First-principles data

optB86b-vdW gives Ti₂Ga in #63 (remark: doubtful: the average over energy may be far from the value at the Fermi level itself, and can even change the other way) a near-Fermi-level density of states (DOS, window half-width ≈ 0.2 eV) of 1.039 states/eV per atom.
PBEsol predicts that rhodium (Rh) in #166 (under 1.5 GPa) has a near-Fermi-level density of states (DOS, window half-width ≈ 0.2 eV) of 1.474 states/eV per atom and an average electron speed at the Fermi level of 4.132 10⁵ m/s.
HSE06 gives HfZrVTe₆ in #8 a near-Fermi-level density of states (DOS, window half-width ≈ 0.2 eV) of 0.193 states/eV per atom, a spin polarisation in the vicinity of the Fermi level of 9.07 % and a largest on-site spin moment of 2.006 μ_B.
LAK predicts that Hf₂Zr₂Al₃ in #191 (+2% biaxial strain parallel to (0001)) has a near-Fermi-level density of states (DOS, window half-width ≈ 0.2 eV) of 0.392 states/eV per atom.